At the DFT (r2SCAN) level, an As-on-Ge substitution (site 2 of 2) in Ba4Ge2O (#11) (12.5% As-doped) shows a density of states within about 0.4 eV of the Fermi level of 0.327 states/eV per atom.